| crystal | symmetry | system | functional | density of states N(E) averaged over approximately E_F ± 0.4 eV [states/eV per atom] |
|---|---|---|---|---|
| La₅Ag₂Sb | I4/mcm | - | hybrid DFT (HSE06) | 0.955 |
| Mo7RuN8 | P3m1 | - | OFR2 | 0.374 |
| Pd₂Au₃Cu | C2/m | Cd on the Pd site (site 1 of 3), 1-in-12 replacement | DFT (r2SCAN) | 0.352 |
| ordered PtSSe₀.₅Te₀.₅ | P3m1 | - | rev-vdW-DF2 | 0.231 |
| Zr₃AlN | Cmcm | - | optPBE-vdW | 0.632 |
| LaZr₄Se₈ | R3̄m | - | optPBE-vdW | 0.456 |
| Y₂BiO₂ | I4/mmm | Cd on the Y site, 25% Cd-doped | r2SCAN+SOC | 0.237 |
| Y₂Au₃Ga₄Al | C222 | - | vdW-DF-C09 | 0.365 |